DFT results

crystal  symmetry  theory  remark  incompressibility [GPa]
In<sub>4</sub>MgCaO<sub>8</sub>  Pm  SevenNet-0+D3(BJ) (machine-learned potential)  doubtful: it relaxed to a cell whose proportions differ from the given one's by over 8%  100
Mg<sub>4</sub>S<sub>2</sub>SeTe  I-42m  MACE-MPA-0 (machine-learned potential)  -  48